At the r²SCAN on HSE06 geometries level, substitutional silicon on the hafnium site adjacent to substitutional carbon on the oxygen site in polar orthorhombic hafnium(IV) oxide in Pca2₁, No. 29 (charge +1, spin 1/2, on the O site with 4 Hf at a mean 2.18 Å, about C1 symmetry, nucleus: Si with 3 O at 1.66 to 1.68 Å and 1 C at 1.85 Å, part of the defect, 1.85 Å from the atom with the most spin) (remark: the electron may be partly the host's own) shows a net unpaired spin inside the atomic Voronoi polyhedron of 0.019 electrons.